Calculated properties

GGA-PBE gives an ultrathin sheet of Sn4SeS7 (remark: doubtful: it includes the strain energy of another functional's geometry) an E_mix (reference: SnS2 and SnSe2 sheets of the same type) of 2.682 meV atom⁻¹.

DFT-LDA predicts that an ultrathin sheet of Sn2Se3S (remark: doubtful: the cell and its end members may not have kept one structure) has an E_mix (reference: SnS2 and SnSe2 sheets of the same type) of 4.351 meV atom⁻¹.